First-principles data

WMo (#2) | r2SCAN | incompressibility: 296 GPa
Sc4In5Al2 (#10) | r2SCAN | incompressibility: 74 GPa